Formula & Space group & Method & Volume per atom [Å³ per atom] \\
\hline
TaMo5Pt2 & P-4m2 & GGA-PBEsol & 15.5 \\